Computed values

formula & system & theory & remark & eigenvalue of A(¹H) closest to zero [MHz] & intermediate-magnitude principal value of the ¹H hyperfine tensor [MHz] & largest-magnitude eigenvalue of A(¹H) [MHz] \\
\hline
zircon-type ZrSiO$_{4}$ & pair made of interstitial hydrogen and interstitial hydrogen, charge +1, spin 1/2, about C1 symmetry, nucleus: H with 1 O at 0.99 Å, part of the defect, 2.6 Å from the atom with the most spin & HSE06 & this charge is never the stable one & 7.46 & 9.64 & 20.9 \\